DFT results

With r2SCAN+SOC, we obtain for positive charge carriers (holes) in trigonal HoH<sub>3</sub> (remark: The undoped crystal's own electrons and holes change the coefficient by 10 μV/K or more up to 10¹⁹ per cm³ at 300 K, up to 10¹⁹ at 600 K and up to 10²⁰ at 900 K, and the second set's often at heavier doping and lower temperature too. Those values hang on the gap, and on giving electrons and holes the same relaxation time. r2SCAN usually makes a gap too narrow. In the DFT code and without spin-orbit coupling, HSE06 gives these bands a gap of 0.18 eV) a Seebeck coefficient at 300 K (doping 1e+18 per cm³) of 16 μV/K, a Seebeck coefficient at 300 K (doping 1e+19 per cm³) of 61 μV/K and a Seebeck coefficient at 300 K (doping 1e+20 per cm³) of 47 μV/K.
With r2SCAN, we obtain for Sc<sub>4</sub>TiN<sub>5</sub> in I4/mmm a mean phonon frequency (Sc) of 296 cm-1, a mean phonon frequency (Ti) of 228 cm-1 and a mean phonon frequency (N) of 491 cm-1.
With r2SCAN, we obtain for Pd2Si in P-62m (remark: without LO-TO splitting) a highest zone-center phonon frequency of 356 cm⁻¹.
With PBEsol+SOC, we obtain for L12 HfAl<sub>3</sub> a superconducting gap of 0.024 meV, a London penetration depth of 32 nm, a coherence length of 5600 nm, a Sommerfeld coefficient with phonon enhancement of 5.3 mJ/(K² mol of formula units), a states of both spins at Fermi level of 0.42 per eV per atom and a plasma energy of 7.1 eV.
Calculations on MgGaAlSe<sub>4</sub> in I-4 with r2SCAN+rVV10 and r2SCAN yield a strongest infrared line of 350 cm-1, a strongest infrared line's intensity of 517 km/mol, a total infrared intensity of 1986 km/mol and a highest polar longitudinal frequency of 398 cm-1.
With r2SCAN, we obtain for La2O2Te in I4/mmm (at 300 K) a median speed (heat carriers along the worst direction) of 1.7 km/s and a median lifetime (heat carriers along the worst direction) of 21 ps.
With r2SCAN, we obtain for SrNiSi<sub>3</sub> in I4mm an electron phonon coupling lambda of 0.44, a three lowest branches share of lambda of 22 %, a superconducting temperature of 0.83 K, a superconducting temperature anisotropic of 1.0 K, a superconducting temperature by McMillan's formula of 0.97 K and a superconducting temperature by Allen and Dynes formula of 0.98 K.
Calculations on TlPbI<sub>3</sub> in Cmcm with r2SCAN+rVV10 yield an energy above hull of 0.0 meV/atom, a cohesive energy of 2.70 eV/atom, a density of 6.48 g/cm³ and a formation energy with spin-orbit coupling of -0.647 eV/atom. In experiments on it, the density is 6.6 g/cm³ (measured density).
With HSE06, we obtain for electron transport in Ho<sub>3</sub>AlC in Pm-3m a Seebeck coefficient at 600 K (doping 1e+18 per cm³) of -32 μV/K, a Seebeck coefficient at 600 K (doping 1e+19 per cm³) of -33 μV/K, a Seebeck coefficient at 600 K (doping 1e+20 per cm³) of -45 μV/K and a Seebeck coefficient at 600 K (doping 1e+21 per cm³) of -50 μV/K.
With r2SCAN, we obtain for Na<sub>2</sub>In<sub>2</sub>SiS<sub>6</sub> in Cc an elastic constant (C44) of 9.2 GPa, an elastic constant (C55) of 14.4 GPa, an elastic constant (C66) of 14.8 GPa, an elastic constant (C15) of -1.6 GPa, an elastic constant (C25) of -0.3 GPa and an elastic constant (C35) of -4.3 GPa.
Calculations on MgInGaSe<sub>4</sub> in I-4 with r2SCAN+rVV10 and r2SCAN yield a strongest Raman line of 132 cm-1, a strongest Raman line percent of area of 57, a strongest Raman line efficiency of 3300 ×10⁻⁹ per cm per sr, a total Raman efficiency of 5800 ×10⁻⁹ per cm per sr and a mean electronic permittivity of 6.07.
With r2SCAN+rVV10, we obtain for MgZnTe<sub>2</sub> in Pmn2<sub>1</sub> a formation energy of -0.77 eV per atom.
With r2SCAN, we obtain for Pr2Be2GeO7 in P-421m (remark: 4f levels left out) a band gap's slope at 300 K (by vibrations at a fixed lattice) of -0.80 meV/K, a band gap's zero point shift (by vibrations at a fixed lattice) of -577 meV and a band gap's shift at 300 K (by vibrations at a fixed lattice) of -700 meV.
With r2SCAN+rVV10, we obtain for HfSnS<sub>3</sub> in Pnma (temp. 300 K) a median speed (heat carriers along the worst direction) of 1.1 km/s and a median lifetime (heat carriers along the worst direction) of 24 ps.
With HSE06+SOC, we obtain for positive charge carriers (holes) in Ba<sub>2</sub>BiTaO<sub>6</sub> in C2/m a Seebeck coefficient at 900 K (doping 1e+18 per cm³) of 653 μV/K, a Seebeck coefficient at 900 K (doping 1e+19 per cm³) of 455 μV/K, a Seebeck coefficient at 900 K (doping 1e+20 per cm³) of 264 μV/K and a Seebeck coefficient at 900 K (doping 1e+21 per cm³) of 110 μV/K.
Calculations on pseudowollastonite-type BaGeO3 in C2/c (at 300 K) with r2SCAN yield a median free path (heat carriers) of 39 nm, a median speed (heat carriers) of 2.3 km/s and a median lifetime (heat carriers) of 12 ps.